Simulation summary

When AuBaFSe (P4/nmm) is calculated with SG4, the hole effective mass (harmonic mean over directions) is 0.428 m_e.
When Ni2RuZn3 (P4/mmm) is calculated with r²SCAN, the density of states N(E) averaged over approximately EF ± 0.2 eV is 0.780 states/eV per atom.
When FH3K2Mg (Immm) is calculated with GGA-PBEsol, the hole effective mass (harmonic mean over directions) is 1.624 m_e, the VRH shear modulus G is 19.73 GPa, the E_VRH is 48.02 GPa, the ν_VRH is 0.217 and the polycrystalline longitudinal sound velocity is 5.326 km s⁻¹.
When HfNNb2 (P4/nmm) is calculated with GGA-PBEsol, the density of states N(E) averaged over approximately EF ± 0.2 eV is 0.779 states/eV per atom, the VRH shear modulus G is 65.72 GPa, the E_VRH is 178.6 GPa, the c11 is 291.9 GPa, the c12 is 169.9 GPa and the c13 is 161.2 GPa.
We ran GGA-PBEsol on Ag2CaS4Si (I222) and found that its lowest optical phonon frequency at Γ (imaginary shown as negative) is 52.54 cm-1.
In experiments on unstrained SrHfO3 (cubic perovskite, Pm-3m), the band gap is 6.1 eV. When SrHfO3 (strontium hafnium oxide) (Cmcm) (under biaxial strain of +3% in the (001) plane) is calculated with revTPSS, the theoretical E_gap is 3.04 eV.
When AgPd5S (P4/mmm) (in the Pd5AgSe lattice) is calculated with HISS (remark: doubtful), the density of states N(E) averaged over approximately EF ± 0.2 eV is 0.343 states/eV per atom.
When BBe2F2FrO3 (R32) (under biaxial strain of -2% in the (0001) plane) is calculated with r²SCAN (remark: without LO-TO splitting), the highest Γ-point phonon frequency is 1347 cm-1.
When ScAlCO (R-3m) is calculated with RS-DDH, the theoretical E_gap is 1.18 eV.
When O6ScTaZr (P4_2nm) is calculated with GGA-PBEsol, the theoretical Eg (direct) is 3.429 eV.
When ordered Zr2Se0.5S0.5 (C2/m) is calculated with LDA (remark: doubtful: it includes the strain energy of another functional's geometry), the ΔEf is -1.05 eV per atom.
When MgAgAl (Imma) is calculated with GGA-PBEsol, the theoretical E_gap is 0.00 eV.
We ran r2SCAN+rVV10 on S4SnTi (P3m1) (under biaxial strain of -1% in the (0001) plane) and found that its volume is 21.2 Å³/atom.
We ran r²SCAN on KLiNaSe4V (I-4) and found that its CBM effective mass is 1.29 m_e.
We ran r²SCAN on Mg3ZnSi2O8 (R-3m) (remark: without LO-TO splitting) and found that its highest Γ-point phonon frequency is 833 cm-1.
When Pt3SrTl2 (P6/mmm) is calculated with GGA-PBEsol, the theoretical E_gap is 0.00 eV.